First-principles data

Q: What does PBEsol give for the Cu/Co1/Ni3/Co1/Rh1/Zn2 stack under +2% strain?
A: The magnet + cap strain energy is 1.19 J/m².

Task: estimate the PBEsol result for Os/Co3/Pt1/Cu2 at −0.8% strain.
Answer: magnet + cap strain energy 2.32 J/m²

Q: What does PBEsol give for the Rh/Co3/Cu1/Ag1 stack under +0.5% strain?
A: The magnet + cap strain energy is 2.08 J/m².

Q: What does PBEsol give for Pt/Co2/Rh3?
A: The magnet + cap strain energy is 2.08 J/m².

Task: estimate the PBEsol result for the Ir/Co2/Os1/Ag2 stack under +0.5% strain.
Answer: magnet + cap strain energy 1.65 J/m²

Task: estimate the PBEsol result for Ru/Co3/Cu2 (ε = +1.1%).
Answer: magnet + cap strain energy 2.45 J/m²

Task: estimate the PBEsol result for the Pt/Co3/Pd2/Zn1 stack under −2% strain.
Answer: magnet + cap strain energy 1.95 J/m²